{"compound": "MgNa4Ge2Se6", "space_group": "C2, #5", "method": "r2SCAN meta-GGA", "K/G": 1.52, "longitudinal wave velocity [km s⁻¹]": 3.82, "speed of sound (transverse waves) [km s⁻¹]": 2.26, "average sound velocity [km s⁻¹]": 2.51, "T_Debye [K]": 258, "lower limit of lattice thermal conductivity [W/mK]": 0.55}
{"compound": "Ga2Ba6NF", "space_group": "Fm-3m, #225", "method": "r2SCAN+rVV10", "plasma frequency ωp [eV]": 2.28, "square root of the mean-square Fermi velocity [×10⁵ m/s]": 3.31, "figure of merit ρ0λ [×10⁻¹⁶ Ω m²]": 33.5, "charge-current spin polarization Pj [%]": -67}
{"compound": "AgSr2O2F", "space_group": "R-3m, #166", "method": "r2SCAN meta-GGA", "slope of Eg versus pressure [meV/GPa]": 50.3, "calculated ∂Eg/∂(ln V) [eV]": -2.98, "calculated derivative of the smallest direct gap with respect to ln V [eV]": -3.84, "hydrostatic bulk modulus [GPa]": 59.3}
{"compound": "Pa2K2O5F2", "space_group": "I4/mmm, #139", "method": "r2SCAN meta-GGA", "average Bader charge of K [e]": 0.88, "average Bader charge of Pa [e]": 3.03, "average Bader charge of O [e]": -1.24, "average Bader charge of F [e]": -0.82}